First-principles data

[HSE] theta-Al2O3 [C2/m], Hf on Al's site next to a vacancy of O, charge 0, spin 1/2, on the Al site with 6 O at a mean 1.93 Å and the O site with 3 Al at a mean 1.79 Å, about Cs symmetry, nucleus: O with 3 Al at 1.74 to 1.87 Å, 3.34 Å from the atom with the most spin, mean of 2 alike: principal ¹⁷O hyperfine value (smallest in size) = -33.4 MHz, principal ¹⁷O hyperfine value (middle in size) = -33.8 MHz, principal ¹⁷O hyperfine value (largest in size) = -46.0 MHz, core-polarization part of the isotropic ¹⁷O hyperfine coupling = 2.55 MHz
[r2SCAN+rVV10] a-As2Se3, reaction As-Se + HCl → As-Cl + H-Se of one molecule with one As-Se bond, for one 2.42 Å As–Se bond chosen for its low-energy transition state, attacked As coordinated by 3 Se, leaving Se by 2 As, As–Se–As angle 105° (remark: a learned potential made the glass): calculated gap of the cell at Γ (before the molecule comes) = 1.24 eV, calculated gap of the cell at Γ (with the molecule beside it, before it reacts) = 1.24 eV
[binary-encounter-Bethe (BEB) theory on G0W0 levels//ωB97X-D3(BJ)] gaseous Nb(iPr)Cl4, name: tetrachloro(isopropyl)niobium (remark: not checked against measurements): total electron-impact ionization cross section at 12 eV = 0.536 Å², total electron-impact ionization cross section at 15 eV = 3.81 Å², total electron-impact ionization cross section at 20 eV = 10.5 Å², total electron-impact ionization cross section at 30 eV = 19.4 Å², total electron-impact ionization cross section at 50 eV = 26.1 Å², total electron-impact ionization cross section at 70 eV = 27.3 Å²
[optB88-vdW on rev-vdW-DF2 geometries] bare Ti(0001), ordered monolayer of the amine C4H11N (R-NH2 → RNH2*, R = butyl), 3.85 molecules per nm², 2 per cell (remark: not checked against measurements; r2SCAN+rVV10's magnetism here may be an artefact; noisy by about 0.05 eV): work function of the uncoated surface = 4.58 eV